Simulation summary

Task: estimate the DFT-PBEsol result for ordered AgCl0.5I0.5 (#122).
Answer: density 5.367 g/cm³, mean distance to the nearest neighbour 2.624 Å, lattice constant a 6.110 Å, lattice constant c 12.53 Å and mean distance from I to its 4 nearest neighbours 2.769 Å

Q: What does DFT-PBEsol give for ordered Na0.25Li0.75O (#12)?
A: The density is 2.361 g/cm³, the mean distance to the nearest neighbour is 1.794 Å, the lattice constant a is 16.16 Å, the lattice constant b is 3.118 Å, the lattice constant c is 6.485 Å and the β of the conventional cell is 111.8 °.

Task: estimate the DFT-r2SCAN result for TiTa5Nb6 (#71).
Answer: density 11.63 g/cm³, mean distance to the nearest neighbour 2.848 Å, lattice constant a 4.653 Å, lattice constant b 6.604 Å, lattice constant c 14.03 Å and mean distance from Ta to its 8 nearest neighbours 2.855 Å

Task: estimate the DFT-r2SCAN result for CdBeHg2Te4 (I-42m).
Answer: density 6.768 g/cm³, mean distance to the nearest neighbour 2.610 Å, lattice constant a 6.354 Å, lattice constant c 12.55 Å, mean distance from Hg to its 4 nearest neighbours 2.835 Å and mean distance from Be to its 4 nearest neighbours 2.471 Å

Q: What does DFT-r2SCAN give for ordered V2Al0.75Ga0.25 (#71)?
A: The density is 5.536 g/cm³, the mean distance to the nearest neighbour is 2.550 Å, the lattice constant a is 4.405 Å, the lattice constant b is 8.627 Å, the lattice constant c is 8.811 Å and the mean distance from Ga to its 10 nearest neighbours is 2.697 Å.

Q: What does DFT-HSE06 give for Ag2RbCs3PAs (#6)?
A: The density is 4.669 g/cm³, the mean distance to the nearest neighbour is 3.076 Å, the lattice constant a is 6.732 Å, the lattice constant b is 6.446 Å, the lattice constant c is 6.907 Å and the β of the conventional cell is 107.0 °.

Q: What does DFT-r2SCAN give for BiSnIn2Au2 (#8)?
A: The density is 10.31 g/cm³, the mean distance to the nearest neighbour is 2.809 Å, the mean distance from Bi to its 3 nearest neighbours is 2.957 Å and the mean distance from Sn to its 3 nearest neighbours is 2.859 Å.

Q: What does DFT-r2SCAN give for Al6AsN5 (#157)?
A: The density is 3.573 g/cm³, the mean distance to the nearest neighbour is 1.936 Å, the lattice constant a is 5.634 Å, the lattice constant c is 5.188 Å, the mean distance from N to its 4 nearest neighbours is 1.921 Å and the mean distance from As to its 4 nearest neighbours is 2.360 Å.